Calculated properties

SiMe4 adsorbed on Si(110), with one H on each top Si atom (intact molecule, surface coverage 0.80 nm^-2) was studied in r2SCAN+rVV10, where its deformation energy of the substrate equals 0.00 eV, its ΔE_def of the adsorbate equals 0.00 eV, its interaction energy of the strained adsorbate and surface in the distortion/interaction analysis equals -0.28 eV and its dispersion component of the adsorption energy from the nonlocal correlation functional equals -0.22 eV. The jump of one solute Co atom into a neighboring W vacancy in wolfram (W) (No. 229) (hop length 2.74 Å, hop vector (0.5, 0.5, 0.5) in units of the lattice vectors a, b, c) was studied in r2SCAN + a wind-force scattering model (remark: this method missed its lab check; rough, as its electronic state may switch along the path; the functionals differ widely; its sign is often wrong in transition metals), where its electron-wind coefficient K = Z*_wind ρ for current along the jump (negative for a push along the electron flow) equals -54 micro-ohm cm. Within HSE06-D3(BJ)//r2SCAN+rVV10, the reaction O-H* + Si(nPr)(OMe)3 → O-Si(nPr)(OMe)2* + MeOH (Si(nPr)(OMe)3 = trimethoxy(propyl)silane) on amorphous HfO2 with 6.7 OH per nm² (1.19 nm² cell) (remark: r2SCAN+rVV10 missed its lab check on barriers; one patch of a glass that a learned potential made) is found to have an activation barrier relative to the adsorbed state of 0.84 eV and an E_TS relative to the separated reactants of -0.79 eV. A Ga atom (bonded to 4 O at 1.83 to 1.86 Å) in amorphous oxide of Ga and Zn in the atomic ratio 1:1 (melt-quench model no. 1, without defects) was studied in HSE06 on r2SCAN geometries (remark: such values missed their lab check; a learned potential made the glass), where its C_Q (e²qQ/h) of ⁷¹Ga equals 11.2 MHz. a single Ru adatom on Mo(110) with 0.25 ML Mn substituted into the top layer was studied in transition-state theory on r2SCAN+rVV10 with PBEsol's prefactor (remark: not checked against measurements; the added element's arrangement is assumed), where its adatom hop rate per path along the easy diffusion direction at 25 °C equals 0.0044 s⁻¹, its adatom hop rate per path along the easy diffusion direction at 100 °C equals 3.9 s⁻¹, its adatom hop rate per path along the easy diffusion direction at 250 °C equals 9100 s⁻¹ and its adatom hop rate per path along the easy diffusion direction at 400 °C equals 660000 s⁻¹. Within ωB97M-V//ωB97X-D3(BJ), the gas-phase dissociation AlMe(acac)⁺ → AlMe + acac⁺ (rearranged) (acac: acetylacetonato) (remark: not checked against measurements) is found to have a D(0 K) of 7.41 eV. Within optB88-vdW//rev-vdW-DF2, H transfer to the surface (H2O* → OH* + H*) on the Si-terminated (112) slab of tetragonal MoSi2 with a preadsorbed O layer of 12.1 atoms nm⁻² (lateral cell area: 1.24 nm²) (remark: the same calculation in rev-vdW-DF2 missed its lab check on clean surfaces' barriers; the surface itself rearranges; the layer rearranges into a higher form than its reference, and a lower one may exist; the layer has a lower arrangement that the search missed; may include a further rebuilding of the surface) is found to have a reverse barrier referenced to the products adsorbed separately of 1.54 eV. a Ge dangling bond (backed by two Ge and one O) with P in place of the Ge near the interface of Al2O3 on Ge(001) (d = 0.8 Å into Ge, interface 1: upper Ge(001)/Al2O3) was studied in DFT (r2SCAN) (remark: one site in one model; one charge is only metastable; the same calculation in HSE06 missed its lab check), where its E(0/-1) − E_V, with E_V of Ge equals 0.73 eV and its E(0/-2) − E_V, with E_V of Ge equals 0.45 eV. Within r2SCAN+rVV10 with HSE06 band edges, Ti incorporated on the Ge sublattice (Ti_Ge) in rhombohedral germanium monotelluride (remark: spin-orbit coupling matters here, and is left out; less sure for a partly filled d or f shell; this method missed its lab check) is found to have a transition level ε(0/+) measured from the VBM of 0.34 eV and a transition level ε(0/+) measured down from the CBM of 0.38 eV. Within r2SCAN+rVV10, a surface O atom (bonded to Si, and to Hf of the adsorbate; 0.4 Å below the adsorbate-free surface's top heavy atom) beside the adsorbed product of the step O-Hf(NEtMe)2(OH)* + H2O → O-Hf(NEtMe)(OH)2* + HNEtMe (earlier: Hf(NEtMe)4 binds at O-H and loses NEtMe as HNEtMe, then H2O replaces the grafted group's NEtMe with OH, releasing HNEtMe) on hydroxylated α-cristobalite SiO2(101) (single silanols, 4.9 OH/nm²) (areal coverage of 0.61 per square nanometer) (remark: the product may have lower forms) is found to have a r(O-Si) of 1.60 Å and a bond length between surface O and adsorbate Hf of 1.95 Å. Within r2SCAN-D4//ωB97X-D3(BJ), dissociative ionization of gaseous SeO2(OH)2 into SeO(OH)2 + O⁺ + 2 e⁻ by electron impact (remark: not checked against measurements) is found to have a 0 K thermochemical threshold energy of 16.28 eV. Within optB88-vdW//rev-vdW-DF2, the reaction IrO(Cp)* → Ir(Cp)* + O* on Ir(211) (remark: the same calculation in rev-vdW-DF2 missed its lab check) is found to have a barrier height from the adsorbed reactant to the transition state of 0.33 eV. The reaction NH2* + HCOOH → O2CH* + NH3 (surface group's replacement) on beta-Si3N4 (10-10) surface, 4.5 NH2/nm² + 4.5 NH/nm² (lateral cell area of 1.32 nm²) was studied in RPBE//r2SCAN+rVV10 (remark: not checked against measurements; a barrierless path may exist), where its E_a from the adsorbed state equals 1.15 eV, its E_TS relative to separated reactants equals 0.87 eV and its activation energy of the reverse reaction starting from the adsorbed products equals 1.20 eV. Within HSE06 on r2SCAN geometries, a Zn atom (bonded to 4 O; 3.79 Å from the defect) at an O vacancy (charge 0; the missing O was bonded to 4 Zn; nearest metals Zn at 1.6 Å, Zn at 1.7 Å, Zn at 1.8 Å, Zn at 1.9 Å and Zn at 2.7 Å) in a-In–Ga–Zn–O with cation ratio In:Ga:Zn = 1:3:6 (remark: such values missed their lab check; a learned potential made the glass) is found to have a zinc-67 quadrupolar coupling C_Q of -18.1 MHz. gaseous SiOI2 (name: diiodooxosilicon) was studied in r2SCAN-D4//ωB97X-D3(BJ) (remark: this method's mean absolute error is over its lab check's limit), where its ionization energy without geometry relaxation equals 9.64 eV. An O atom (bonded to 1 Ti at 1.87 Å and 2 Zr at 2.14 to 2.25 Å; 2.0 Å into the amorphous ZrO2 from the electrode's outer plane) in a stack of TiN(001)/a-ZrO2/TiN(001) stack with 5.2 extra O atoms per nm² was studied in LAK ΔSCF on r2SCAN geometries (remark: atoms' shifts narrowly missed their lab check; one small model of the interface; the shift's zero is unsure by a few tenths of an eV), where its O 1s CLS vs. mean BE in a-ZrO2 at 3–5.5 Å from the metal equals 0.13 eV. the product complex of the gas-phase ligand exchange Ti(CH3CH(CH3)O)4 + AlH3 → TiH(CH3CH(CH3)O)3 + AlH2(CH3CH(CH3)O) (singlet state) was studied in ωB97X-D3(BJ), where its entropy with respect to the infinitely separated reactants (298 K, 1 bar) equals -163.7 J/(mol K), its d(O–Al) of the additional bond between the reactants equals 1.83 Å, its O–Al Mayer BO (additional inter-reactant bond) equals 0.64 and its net Hirshfeld charge on the first reactant moiety equals 0.16 e. Within r2SCAN+rVV10//rev-vdW-DF2, CCCHCC_ads on ruthenium (10-11) (remark: the same calculation in rev-vdW-DF2 missed its lab check) is found to have a ΔE_form (ref. CH4(g) and H2(g)) of 5.89 eV. Within r2SCAN+rVV10 on r2SCAN geometries, cleavage through a sheet of P on Cu sites in the (111) plane of Cu (Fm-3m) (4.52 P per nm² or 1 per 4 primitive cells of the plane, neutral cell, cut between atomic planes 2.06 Å apart) (remark: the same calculation in r2SCAN missed its lab check) is found to have a segregation energy per P atom from the bulk to the relaxed fracture surface (negative for an embrittler) of -0.96 eV and a relaxed (W_sep − W_sep,pure)/W_sep,pure of -18.6 %. the Ge-Ge bond-breaking step in germanium etching by aqueous F⁻ (cluster model GeH2(GeH3)-GeH3) (direct mechanism with no adduct intermediate, 3 additional explicit waters, etchant concentration 1 mol/L) was studied in ωB97M-V/SMD//B3LYP-D4 (remark: this method missed its lab check), where its ΔG_RC relative to isolated reactants (T = 25 °C) equals 35.4 kJ mol⁻¹, its relative free energy of the post-cleavage intermediate carrying a new group on its center (25 °C, sum of isolated reactants set to zero) equals 134.2 kJ mol⁻¹, its free energy of the Ge–O bond-forming/H-transfer transition state TS2 at 25 °C relative to the reactants at infinite separation equals 159.2 kJ mol⁻¹ and its relative Gibbs energy of the post-reaction complex (25 °C, separated reactants as zero) equals 67.2 kJ mol⁻¹. gaseous SnMeCl2 (name: dichloro(methyl)tin) was studied in B2GP-PLYP-D3(BJ)//ωB97X-D3(BJ) (remark: not checked against measurements), where its ionization energy without geometry relaxation equals 8.71 eV, its IP_ad equals 7.78 eV, its vertical electron affinity EA_v equals 2.43 eV, its adiabatic electron affinity (EA_a) equals 3.14 eV and its VDE (anion) equals 3.55 eV. Within ωB97M-V/C-PCM//B3LYP-D4, aqueous-phase scission of the silicon–germanium bond in Si(GeH3)3-GeH3 (a molecular model for SiGe) by the HF2⁻ ion (3 additional explicit H₂O, etchant at 1 mol L⁻¹, associative reaction path) (remark: this method missed its lab check; the change with temperature is unreliable; ωB97M-V's barriers for Ge and SiGe are far above those from measured etch rates) is found to have a log10 k (Eyring, per bond, k in s⁻¹, 80 °C, 1 M etchant) of -3.4. Within DFT (r2SCAN), a Si dangling bond (backed by three Si, a centre of the Pb family) near the interface of Si(001)/Si4O5N2 interface (0.9 Å into the Si from interface 1, total charge +1, reaction: Si-H → bare Si + H in a nearby bond) (remark: one path at one site in one model; the products have a lower arrangement; only H's modes are counted; the same calculation in HSE06 missed its lab check) is found to have a zero-point energy of the transition state minus that of the reactant state, with hydrogen of -0.082 eV, a forward-barrier shift from zero-point motion with deuterium of -0.058 eV, a change in reverse barrier height due to zero-point energy, H case of -0.056 eV, a ΔZPE‡_rev (D) of -0.039 eV, a ZPE correction to the reaction energy (H) of -0.027 eV and a ZPE(final state) − ZPE(initial state), D isotope of -0.019 eV. Within LAK on r2SCAN geometries, an H atom (neighbours Ga at 1.64 Å (which has 4 O), Ga at 1.83 Å (4 O); nearest O at 2.41 and 2.60 Å) at an O vacancy holding one H (charge 0; as H on metal; the missing O was bonded to 3 Ga; nearest metals Ga at 1.7 Å, Ga at 1.9 Å, Ga at 2.2 Å, In at 3.1 Å and Ga at 3.4 Å) in amorphous oxide of In and Ga in the atomic ratio 1:5 (remark: a learned potential made the glass; this form is never the stable one in HSE06) is found to have a N_s↑ − N_s↓ in the atom's PAW sphere of 0.003 electrons. Within DD-RSH-CAM, As incorporated on the Cd sublattice (As_Cd) in greenockite (cadmium(II) sulfide) is found to have a closest arsenic–sulfur distance, charge state +3 of 2.19 Å, a displacement of As from the lattice site in charge state +3 of 0.01 Å, a closest arsenic–sulfur distance, charge state +1 of 2.43 Å, a displacement of As from the lattice site in charge state +1 of 0.02 Å, a closest arsenic–sulfur distance, charge state 0 of 2.46 Å and a displacement of As from the lattice site in charge state 0 of 0.66 Å. Within r2SCAN+rVV10, the reaction B2H6(g) → BH3* + BH3(g) (dissociative adsorption; one BH3 stays on the Si atom) at the two atoms of one dimer (bare Si and bare P) on otherwise H-covered Si(001) with a (2×1) reconstruction (lateral cell area of 2.36 nm²) (remark: not checked against measurements) is found to have an adsorption energy before reaction, E(adsorbed) − E(separated) of -0.22 eV, a ΔE_rxn from the separated reactants to the separated products of 1.13 eV and an energy of the separated products relative to the separated reactants, at the best site found of 0.80 eV. Within scalar-relativistic r2SCAN, a two-atom system of uncharged Ga and Hg in free space (spin treatment: unrestricted, state: lowest found) is found to have a difference between the numbers of majority- and minority-spin electrons at 2.4 Å of 1 and a difference between the numbers of majority- and minority-spin electrons at 2.6 Å of 1. the gas-phase dissociation Zn(Me-amd)2 → Zn(Me-amd) + Me-amd (Me-amd: N,N'-dimethylacetamidinato) was studied in r2SCAN-D4//ωB97X-D3(BJ) (remark: not checked against measurements), where its energy required to break the bond at T = 0 K equals 3.49 eV. Pb incorporated on the Zr sublattice (Pb_Zr) in monoclinic zirconium oxide was studied in DD-RSH-CAM (remark: spin-orbit coupling matters here, and is left out), where its transition level ε(2-/0) measured from the VBM equals 3.73 eV and its transition level ε(2-/0) measured down from the CBM equals 2.56 eV. a subsurface H interstitial in NiSi(111) (Ni/Si termination) (axes b < a < c, the most weakly bound atom of an adsorbed layer of 10.4 H atoms/nm² (8 per cell), with the others left on the surface, most stable site 2.15 to 4.3 Å deep) was studied in RPBE on rescaled rev-vdW-DF2 geometries (remark: the same calculation in rev-vdW-DF2 missed its lab check on pure metals; reference state: metastable, as a structure with two adatoms bonded lies lower), where its E − E(H on surface) equals 0.91 eV. the gas-phase reaction [Zn(OMe)2]2 → 2 Zn(OMe)2 was studied in a collision-limit estimate on ωB97M-V//PBE0-D3(BJ) (remark: not checked against measurements), where its upper bound on log10(k∞/s⁻¹) at 200 °C equals -0.5, its upper bound on log10(k∞/s⁻¹) at 300 °C equals 2.8 and its upper bound on log10(k∞/s⁻¹) at 400 °C equals 5.1. Within DFT (r2SCAN), N on O's site next to a vacancy of O in beta-Ga2O3 (C2/m) (in its lowest form at each charge) (remark: its two charges lie on unlike sites or axes; not checked against measurements) is found to have a transition level ε(+/2+) measured from the VBM of 0.69 eV, a pressure coefficient of ε(+2/+1) − E_V of 3 meV/GPa and a ∂(E_CBM − ε(+2/+1))/∂P of 42 meV/GPa.